| compound | space group | theory | avg. Bader charge (La) [e] | avg. Bader charge (Y) [e] | avg. Bader charge (Mg) [e] | avg. Bader charge (Co) [e] |
|---|---|---|---|---|---|---|
| CoMgYLa2 | #123 | r2SCAN | 0.79 | 1.19 | -1.04 | -1.73 |